{"formula": "ordered HgS₀.₆Te₀.₄", "sg": "I-4m2", "xc": "DFT (LDA)", "heat of formation [eV atom⁻¹]": -0.20}
{"formula": "InPd₂Zr", "sg": "P6₃/mmc", "xc": "optB86b-vdW", "heat of formation [eV atom⁻¹]": -0.63}